Calculated properties

We ran HSE06 on r2SCAN geometries on an O atom (bonded to 3 In and 1 Zn at 2.10 to 2.29 Å) in low-density a-InGaZnO4 model with ρ = 5.53 g·cm⁻³ (defect-free, quenched sample 5) (remark: such values missed their lab check; a learned potential made the glass) and found that its ¹⁷O NMR quadrupolar coupling parameter C_Q is 2.40 MHz.